DFT results

fluorite protactinium dioxide / r2SCAN+D4 / theoretical band gap 0.00 eV
NbMoN (P4/nmm, no. 129), (101) surface plane, d_slab = 11.4 Å / optB88-vdW (remark: doubtful: it includes the strain energy of another functional's geometry) / surface energy 3.39 J/m2
ZrSn3S6Se2 (P3m1), Sb substituting for Se (next to 3 Zr), 1 in 6 / GAM (remark: doubtful: the moment doesn't fit the electron count, so bands are partly filled on this k-mesh) / net spin moment of the cell 0.750 μB / largest spin moment on one atom 0.125 μB
scandium dioxide (C2/m, no. 12), (010) surface plane, d_slab = 10.1 Å / HSE06 / theoretical smallest direct gap 4.319 eV
Y₆Ni₆Al₂Ga (Immm, no. 71) / BEEF-vdW (remark: doubtful: it includes the strain energy of another functional's geometry) / energy of formation -0.56 eV/atom
Pb₃Sn₂SeTe₄ (Imm2, no. 44), (100) surface plane, d_slab = 8.9 Å / MACE-MPA-0 (machine-learned potential) / surface energy 0.18 J/m2
tungsten digermanide (I4/mmm, no. 139), (101) surface plane, d_slab = 6.1 Å / r2SCAN / work function 4.91 eV
V₂In (I4/mmm, no. 139) / r2SCAN / lattice constant a 3.185 Å / lattice constant c 9.389 Å / density 7.558 g/cm³ / mean distance to the nearest neighbour 2.626 Å / shortest distance between two atoms 2.496 Å
palmierite-type barium orthovanadate, H_O (5-fold site), 1 out of 16 / AM05 / net spin moment of the cell 1 μB / largest spin moment on one atom 0.780 μB
Zr₃Ta₂C₅ (C2/m, no. 12), (100) surface plane, d_slab = 4.7 Å / r2SCAN+SOC / density of states within about 0.2 eV of the Fermi level 0.895 states/eV per atom
Pt₄NiCo₅ (Cmmm, no. 65) / EAM (force field) / shear modulus (Hill average) 60.56 GPa / Young's modulus (Hill average) 166.0 GPa / highest zone-centre vibration of the computed cell 264.2 cm⁻¹ / Poisson's ratio (Hill average) 0.371 / longitudinal speed of sound in a polycrystal 4.411 km/s / transverse speed of sound in a polycrystal 1.999 km/s
Pd₃As₂ (Ibam, no. 72) / r2SCAN / lattice constant a 6.319 Å / lattice constant b 10.27 Å / lattice constant c 5.153 Å / density 9.317 g/cm³ / mean distance to the nearest neighbour 2.470 Å / shortest distance between two atoms 2.458 Å